Simulation summary

Within r²SCAN, the orthorhombic HfNb₂Mo(114) surface (space group No. 71) is found to have a vacuum work function of 3.88 eV.
the tetragonal Zr₂Rh₅Ga(111) surface (space group No. 123) was studied in r²SCAN, where its vacuum work function equals 4.20 eV.
Within r²SCAN, the orthorhombic CoGaGe(212) surface (space group No. 62) (spin-restricted) is found to have a vacuum work function of 4.59 eV.
Within r²SCAN, the (100) surface of thiospinel CuTi2S4 (space group Fd-3m) is found to have a vacuum work function of 5.01 eV.
Within r²SCAN, the monoclinic La₆Ir₂O(001) surface (space group No. 14) is found to have a vacuum work function of 2.52 eV.
the orthorhombic TaVMo(001) surface (space group No. 74) was studied in r²SCAN, where its vacuum work function equals 3.94 eV.
Within r²SCAN, the monoclinic Ni₄Au₂Si₇(51-3) surface (space group No. 12) (spin-restricted) is found to have a vacuum work function of 4.90 eV.
Within r²SCAN, the A15 Mo₃Sn(100) surface is found to have a vacuum work function of 4.26 eV.
The (310) surface of PbCu2Se2S (space group Cmc21) was studied in r²SCAN, where its vacuum work function equals 4.96 eV.
the trigonal Au₂ZnGa₂(01-12) surface (space group No. 164) was studied in r²SCAN, where its vacuum work function equals 4.59 eV.
Within r²SCAN, the orthorhombic Mn₃Co(010) surface (space group No. 63) is found to have a vacuum work function of 4.65 eV.
the orthorhombic NbMoC(110) surface (space group No. 43) was studied in r²SCAN, where its vacuum work function equals 3.60 eV.
the orthorhombic Au₂ZrAl(001) surface (space group No. 59) was studied in r²SCAN, where its vacuum work function equals 4.47 eV.
the Heusler Cu₂TiIn(331) surface was studied in r²SCAN, where its vacuum work function equals 4.59 eV.
Within r²SCAN, the (001) surface of Ti5Fe3 (space group Immm) is found to have a vacuum work function of 4.26 eV.
Within r²SCAN, the cubic WSi(210) surface (space group No. 198) is found to have a vacuum work function of 4.64 eV.